{"compound": "Fe4Ni3", "space_group": "P6/mmm, hexagonal", "method": "r2SCAN", "elastic tensor component C11 [GPa]": 372, "elastic tensor component C12 [GPa]": 112, "elastic tensor component C13 [GPa]": 81.1, "elastic tensor component C33 [GPa]": 391, "elastic tensor component C44 [GPa]": 70.8}